According to r2SCAN, a (001)-oriented surface of Ru3V [P21/m, no. 11] (slab: large) has an E_ads(F) from r2SCAN of -0.47 eV. According to r2SCAN, a (114)-oriented surface of tetragonal MoB (slab: large) has an E_ads(F) from r2SCAN of -1.89 eV. According to r2SCAN, a (0001)-oriented surface of Au2Zr3C2 [R-3m, no. 166] (slab: large) has an E_ads(F) from r2SCAN of -0.20 eV. According to r2SCAN, the (001) surface of Fe8AuAl [P4/mmm] has an E_ads(F) from r2SCAN of -1.99 eV. At the r2SCAN level, a (010)-oriented surface of Co4NiTe10 [Pnnm, no. 58] shows an E_ads(F) from r2SCAN of 0.04 eV. According to r2SCAN, a (10-14)-oriented surface of ordered Hf0.5Zr0.5C [R-3m, no. 166] (slab: large) has an E_ads(F) from r2SCAN of -0.91 eV. According to r2SCAN, the (0001) surface of Zr25Te48 [P-31m] has an E_ads(F) from r2SCAN of 0.04 eV. According to r2SCAN, a (0001)-oriented surface of Ni2GeTe [P3m1, no. 156] (slab: large) has an E_ads(F) from r2SCAN of -0.44 eV. According to r2SCAN, a (001)-oriented surface of Al17PdCo21Te2 [I4mm, no. 107] (slab: large) has an E_ads(F) from r2SCAN of 0.65 eV. At the r2SCAN level, a (0001)-oriented surface of Pt2Ni [P-3m1, no. 164] (slab: large) shows an E_ads(F) from r2SCAN of 0.84 eV. At the r2SCAN level, a (0001)-oriented surface of Ti4Ge2C3 [P-3m1, no. 164] (slab: large) shows an E_ads(F) from r2SCAN of -0.69 eV. According to r2SCAN, a (001)-oriented surface of Al2Au2Rh [I4/mmm, no. 139] (slab: large) has an E_ads(F) from r2SCAN of 0.35 eV.